According to optB88-vdW//rev-vdW-DF2, the reaction HI* + O* → OH* + I* on Cu(111) (remark: the same calculation in rev-vdW-DF2 missed its lab check; probably too high; no saddle, as the path falls straight to the products; the top lies below the separated reactants or products) has an energy of the proposed path's top above the separately adsorbed reactants of -0.10 eV.

According to optB88-vdW//rev-vdW-DF2, the H2O + F → HF + OH reaction with all species adsorbed on Rh(100) (remark: the same calculation in rev-vdW-DF2 missed its lab check; a lower minimum lies just before the saddle; no saddle was found on the path; the top lies below the separated reactants or products) has an energy of the proposed path's top above the separately adsorbed reactants of 0.16 eV.

According to RPBE//rev-vdW-DF2, the surface reaction H2O(ads) + Cl(ads) → HCl(ads) + OH(ads) on Si-terminated HfSi(210) (lattice parameters b < c < a) (remark: freeing the products takes more than this barrier; no saddle was found on the path; a reactant or product has no intact minimum) has an energy of the proposed path's top above the separately adsorbed reactants of 1.11 eV.

According to r²SCAN+rVV10//rev-vdW-DF2, the reaction AlH3Cl* + Cu* → AlH2Cl* + CuH* on Al/Cu-terminated η2-CuAl(001) (axes b < c < a) (remark: the same calculation in rev-vdW-DF2 missed its lab check; no saddle was found on the path) has an energy of the proposed path's top above the separately adsorbed reactants of 0.30 eV.